With r2SCAN+U, we obtain for BaCuInF7 (space group C2/c) an average Bader volume of Ba of 23.4 Å³, an average Bader volume of Cu of 9.8 Å³, an average Bader volume of In of 11.3 Å³ and an average Bader volume of F of 13.9 Å³. Calculations on orthorhombic Ti6WZn5 (space group Cmmm) with r²SCAN yield an average Bader volume of Ti of 11.5 Å³, an average Bader volume of W of 24.3 Å³ and an average Bader volume of Zn of 18.4 Å³. With r²SCAN, we obtain for V7Rh6 (space group R-3m) an average Bader volume of V of 11.4 Å³ and an average Bader volume of Rh of 17.4 Å³. With r²SCAN, we obtain for monoclinic CuInY4 (space group P21/m) an average Bader volume of Y of 20.8 Å³, an average Bader volume of Cu of 34.6 Å³ and an average Bader volume of In of 44.3 Å³.